According to HSE06, rhombohedral Cd<sub>2</sub>Zn<sub>2</sub>SSe<sub>3</sub> (R3m) has a calculated max. energy gap near E<sub>F</sub> of 1.616 eV and a calculated gap between the highest occupied and lowest unoccupied levels of 1.616 eV.
According to LDA, the (101) facet of tetragonal Hf<sub>4</sub>SnGe (P4/mcc) (6.3 Å film) (remark: doubtful: it includes the strain energy of another functional's geometry) has a surface energy per unit area of 2.11 J m-2.
At the PBEsol level, the V<sub>Cd</sub><sup>×</sup> defect (site 5 of 6) in orthorhombic Cd<sub>8</sub>S<sub>7</sub>Se (Pmm2) (32-atom cell, from the pure elements) shows a formation enthalpy of 3.64 eV.
According to r²SCAN, the Zr<sub>La</sub> defect (4-fold site) in rhombohedral La<sub>3</sub>Rh<sub>2</sub> (R-3) (1 in 18) has an average DOS within approximately ±0.4 eV of the Fermi level of 0.802 states/eV per atom.
According to HISS, trigonal Pb<sub>3</sub>Sn<sub>3</sub>S<sub>2</sub>Se<sub>4</sub> (P-3m1) has a calculated minimum vertical band gap of 0.283 eV.
At the MGGAC level, the (11-20) facet of rhombohedral Cd<sub>4</sub>HgSe<sub>5</sub> (R3m) (8.6 Å film) shows an ionisation energy of 6.27 eV.
At the PET-OMat-S (machine-learned potential) level, rhombohedral SrCa<sub>2</sub>Zn<sub>9</sub> (R-3m) shows a mean atomic volume of 19.8 Å³/atom.
According to r²SCAN, the (100) facet of monoclinic Hf<sub>8</sub>C<sub>2</sub>N<sub>3</sub> (C2/m) (10.5 Å film) has a surface energy per unit area of 3.00 J m-2.
At the r²SCAN level, Ni substituting for Cr in CrRh3 (Pm-3m) (1 in 8) (remark: doubtful) shows an average DOS within approximately ±0.4 eV of the Fermi level of 0.982 states/eV per atom, a DOS spin polarization near E<sub>F</sub> of 22.24 %, a net spin magnetisation per cell of 10.01 μB and a largest local magnetic moment (spin contribution) of 2.863 μB.
At the PBEsol level, Pt6S7O (R32) shows a mean atomic volume of 18.3 Å³/atom.
According to PBEsol, a neutral Ti interstitial in BaTiAs2O8 (P-3) (36-atom cell, from the pure elements) has a formation enthalpy of -3.10 eV.
At the LDA level, the Sb<sub>Te</sub> defect in rhombohedral Mg<sub>2</sub>TeCl<sub>2</sub> (R-3m) (1 in 7) (remark: doubtful: the moment doesn't fit the electron count, so bands are partly filled on this k-mesh) shows a net spin magnetisation per cell of 0.546 μB and a largest local magnetic moment (spin contribution) of 0.160 μB.
According to r²SCAN, the Sn<sub>Sb</sub> defect (8-fold site) in monoclinic Cs<sub>6</sub>AlSb<sub>3</sub> (P2<sub>1</sub>/m) (1 in 12) has a net spin magnetisation per cell of 1 μB and a largest local magnetic moment (spin contribution) of 0.228 μB.
At the PBEsol level, the (110) surface of RuSn (Pm-3m) (4.5 Å film) shows a WF of 4.68 eV.
According to PET-OMat-S (machine-learned potential), MoSn5 (I4/mcm) has a mean atomic volume of 24.4 Å³/atom.
At the MACE-MPA-0 (machine-learned potential) level, the Cu<sub>Pt</sub> defect in tetragonal Pt<sub>2</sub>NiGa (P4/mmm) (1 in 16) shows a ΔE<sub>sub</sub> of 0.43 eV.
At the HSE06 level, tetragonal YSc<sub>2</sub>In<sub>3</sub>N<sub>6</sub> (P4/mmm) shows a calculated max. energy gap near E<sub>F</sub> of 1.385 eV and a calculated gap between the highest occupied and lowest unoccupied levels of 1.385 eV.
According to PBEsol+DMFT, a (100) slab of V<sub>4</sub>N<sub>3</sub> (about 8 Å thick, with Nb for the outermost V) has a max. long-lived d moment (PM state) of 0.296 μB, a highest instantaneous on-site magnetic moment of the d electrons of 1.817 μB and a quasiparticle mass renormalization of 1.250.
According to HSE06, the (110) facet of tetragonal Pt<sub>4</sub>Ni (I4/m) (4.3 Å film) has a WF of 5.09 eV.
According to N12, the (100) facet of tetragonal SrMg<sub>2</sub>Ir<sub>2</sub> (I4/mmm) (13.1 Å film) has a surface energy per unit area of 1.30 J m-2.
At the HSE06 level, a RbLi2BiCl6(11-20) slab (R-3) (13.1 Å thick film) (remark: doubtful: the cells may differ in a second way, such as a distortion that only some of them made, so their differences needn't come from the stated change) shows an EA of 3.27 eV.
According to PBEsol, a (100) film of YPd2Ga (about 7 Å thick, with Si for the outermost Ga) has a mean NN distance of 2.579 Å, a distance between the outermost atomic planes of 5.985 Å and a first-neighbor distance from a substitutional site to the film's host atoms of 2.438 Å.
According to PET-OMAD-S (machine-learned potential), Nb2CSi (P63/mmc) has a C<sub>44</sub> of 172.8 GPa, a Poisson's ratio (Voigt–Reuss–Hill average) of 0.276, a speed of sound (longitudinal, polycrystalline) of 7.023 km s⁻¹, a speed of sound (shear waves, polycrystal) of 3.909 km s⁻¹ and a Θ<sub>D</sub> (elastic) of 541.5 K.
According to PBEsol, the (100) surface of Ca3Ag2Zn (Cmmm) (5.1 Å film) has a mean NN distance of 2.952 Å, a vertical distance between the film's topmost and bottommost nuclei of 3.015 Å and a shortest nearest-neighbor distance of 2.943 Å.
At the r²SCAN level, the (001) facet of orthorhombic ZrPdSn (Pnma) (11.8 Å film) shows a WF of 4.67 eV.
At the r²SCAN level, the (010) surface of Y6RhZn5 (Cmmm) (14.8 Å film) shows a surface energy per unit area of 1.19 J m-2.
At the r²SCAN+SOC level, the (100) facet of orthorhombic BaMgS<sub>2</sub> (Pnma) (14.3 Å film) shows an EA of 3.67 eV.
At the r²SCAN level, tetragonal TiRu<sub>5</sub>Al<sub>4</sub> (P4/mmm) shows a formation energy of -0.76 eV per atom.
At the r²SCAN+rVV10 level, the (010) surface of IrIn2BiO8 (Cmmm) (6.9 Å film) (remark: not the ground state) shows an ionisation energy of 6.68 eV.
According to PET-OMAD-S (machine-learned potential), Mo substituting for Ti in Ti2Ru (I4/mmm) (1 in 18) has a ΔE<sub>sub</sub> of 0.39 eV.
At the r²SCAN+SOC level, tetragonal WRh<sub>2</sub>Cu (I4/mmm) shows a mean atomic volume of 13.6 Å³/atom.
At the BEEF-vdW level, Ag4Zn5Al (P4/mmm) shows an average DOS within approximately ±0.2 eV of the Fermi level of 0.274 states/eV per atom.